Calculated properties

1. MeCHO adsorbed on bare Mo(110), coverage 0.89 per nm², intact: r²SCAN+rVV10 d_min(C_ads-Mo_surf) 2.32 Å, d_min(O_ads-Mo_surf) 2.08 Å, d_min(H_ads-Mo_surf) 1.98 Å, maximum change in C–O bond length upon adsorption 0.229 Å, maximum change in C–H bond length upon adsorption 0.047 Å, largest-magnitude change in C-C bond length on adsorption (signed) 0.023 Å